r2SCAN gives trigonal ordered Mg0.5Zn1.5RhSi (P3m1, #156) an E_form of -0.5 eV atom⁻¹.
PET-OMAD-S (machine-learned potential) gives Pb2SnCdTe4 (R3m) (R3m order with 10% unlike pairs) an E_form of -0.3 eV atom⁻¹.
PBEsol gives monoclinic ordered In1.5Ga0.5NSb (Pm, #6) an E_form of 0.0 eV atom⁻¹.
r2SCAN gives orthorhombic ordered Sn0.25Ge0.125Si0.625 (Imm2, #44) an E_form of 0.1 eV atom⁻¹.
r2SCAN gives cubic V12GeAs3 (Fm-3, #202) an E_form of -0.5 eV atom⁻¹.
HSE06 gives tetragonal silver aluminum lead selenide AgAlPbSe4 (I-4, #82) an E_form of -0.5 eV atom⁻¹.
r2SCAN predicts that rhombohedral Pt-Sn compound Pt2Sn3 (R-3c, #167) has an E_form of -0.5 eV atom⁻¹.
r2SCAN predicts that TiNb5Al2 (P-4m2) has an E_form of -0.2 eV atom⁻¹.
LDA predicts that tetragonal MgBeSi2P4 (I-4, #82) (remark: doubtful: it includes the strain energy of another functional's geometry) has an E_form of -0.4 eV atom⁻¹.
r2SCAN+D3(BJ) predicts that trigonal Ca6SO2Br6 (P-31m, #162) has an E_form of -2.6 eV atom⁻¹.
LDA gives monoclinic Sc2GeS4 (C2/m, #12) (remark: doubtful: it includes the strain energy of another functional's geometry) an E_form of -1.5 eV atom⁻¹.
HSE06 gives tetragonal Rh-Ni-Ru-Al compound Rh3Ni3Ru2Al8 (P4/mmm, #123) (ordering with P4/mmm symmetry, 83% of pairs unlike) (remark: doubtful: it includes the strain energy of another functional's geometry) an E_form of -1.0 eV atom⁻¹.
PET-OMat-S (machine-learned potential) predicts that rhombohedral ordered CdSnS0.5Se0.5Te (R3m, #160) has an E_form of -0.4 eV atom⁻¹.
PBEsol gives cubic bismuth iridium oxide Bi2Ir2O7 (Fd-3m, #227) an E_form of -1.1 eV atom⁻¹.
PET-OMat-S (machine-learned potential) predicts that La3YAu4Si4 (C2/m) has an E_form of -0.9 eV atom⁻¹.
MACE-MPA-0 (machine-learned potential) gives trigonal yttrium tantalum nitride YTaN2 (P3m1, #156) (ordering with P3m1 symmetry, 12% of pairs unlike) an E_form of -1.3 eV atom⁻¹.
SCAN+rVV10 predicts that rhombohedral Cu3TaS3Te (R3m, #160) (remark: doubtful: it includes the strain energy of another functional's geometry) has an E_form of -0.6 eV atom⁻¹.
WC predicts that rhombohedral ordered Sn1.5GeSi0.5N4 (R3m, #160) (remark: doubtful: it includes the strain energy of another functional's geometry) has an E_form of -0.1 eV atom⁻¹.
TPSS gives monoclinic Sc4AsS4 (C2/m, #12) (remark: doubtful: it includes the strain energy of another functional's geometry) an E_form of -1.9 eV atom⁻¹.
HSE06 predicts that orthorhombic CdSnAsP (Ama2, #40) (ordering with C2 symmetry, 58% of pairs unlike) (remark: doubtful: it includes the strain energy of another functional's geometry) has an E_form of -0.1 eV atom⁻¹.
revTPSS predicts that BaTiBi2 (Cmcm) (remark: doubtful: it includes the strain energy of another functional's geometry) has an E_form of -0.5 eV atom⁻¹.
r2SCAN+rVV10 predicts that Sc4NiAu2Ga (R-3m) has an E_form of -0.7 eV atom⁻¹.
LDA gives Pd4In (Imma) (remark: doubtful: it includes the strain energy of another functional's geometry) an E_form of -0.3 eV atom⁻¹.
PBEsol gives FePdNi (Ama2) an E_form of 0.0 eV atom⁻¹.
HSE06 gives tetragonal barium lanthanum nitride BaLaN (P4/nmm, #129) (remark: doubtful: it includes the strain energy of another functional's geometry) an E_form of -0.8 eV atom⁻¹.
WC predicts that tetragonal Zn4O3S (I-42m, #121) (remark: doubtful: it includes the strain energy of another functional's geometry) has an E_form of -1.2 eV atom⁻¹.
MACE-MPA-0 (machine-learned potential) gives tetragonal Ta-Pt-Ni compound TaPt2Ni (I4/mmm, #139) an E_form of -0.7 eV atom⁻¹.
r2SCAN predicts that orthorhombic Hf-Pd-Al compound HfPd6Al (Cmmm, #65) (ordered, space group Cmmm) has an E_form of -0.8 eV atom⁻¹.
RPA@r2SCAN predicts that monoclinic Rh-In compound RhIn (C2/m, #12) has an E_form of -0.4 eV atom⁻¹.
PBEsol gives trigonal Ga2AlAs2Bi (P3m1, #156) an E_form of -0.1 eV atom⁻¹.
optB88-vdW predicts that cubic Zr-Ni-Ag-Sn compound Zr4Ni5Ag3Sn4 (P-43m, #215) (remark: doubtful: it includes the strain energy of another functional's geometry) has an E_form of -0.3 eV atom⁻¹.
LDA predicts that NbW3S4Se4 (Imm2) (remark: doubtful: it includes the strain energy of another functional's geometry) has an E_form of -0.9 eV atom⁻¹.